Calculated properties

zinc-blende GaP (F-43m) was studied in PW91, where its G_H equals 49.46 GPa, its isotropic Young's modulus in the Voigt–Reuss–Hill (VRH) scheme equals 122.9 GPa, its single-crystal elastic constant C11 equals 125.9 GPa, its single-crystal elastic constant C12 equals 56.07 GPa, its single-crystal elastic constant C44 equals 62.48 GPa and its Poisson's ratio ν_H in the Hill approximation equals 0.242. Experiment gives GaP (F-43m) a shear modulus of 56.5 GPa, a Young's modulus of 142 GPa, a C11 of 141.2 GPa (single crystal, 300 K), a C12 of 62.53 GPa (zincblende, single crystal, 300 K, n-type, 1-8e16 cm-3), a C44 of 70.47 GPa (zincblende, single crystal, 300 K, n-type, 1-8e16 cm-3) and a Poisson's ratio of 0.31 (single crystal).
TaVS5 (I4mm) was studied in PBEsol, where its V/N equals 31.0 Å³ per atom.
Within PBE+D3(BJ)-ATM, dhcp Al (P63/mmc) (started as P63/mmc) is found to have a single-crystal elastic constant C13 of 60.39 GPa, a single-crystal elastic constant C33 of 131.4 GPa, a single-crystal elastic constant C44 of 30.01 GPa, a Poisson's ratio ν_H in the Hill approximation of 0.324, an aggregate compressional wave velocity V_P of 6.814 km s⁻¹ and a speed of sound (shear waves, polycrystal) of 3.476 km s⁻¹. Experimentally, Al (Fm-3m) has a transverse speed of sound of 3.1 km/s (torsion wave in bar). Experimentally, Al (fcc, Fm-3m) has a Poisson's ratio of 0.345. Experimentally, Al (phase not stated) has a longitudinal speed of sound of 6.42 km/s (bulk (plate) velocity).
Within PBE+D3(BJ), NbSSe (P-3m1) is found to have a V/N of 19.9 Å³ per atom.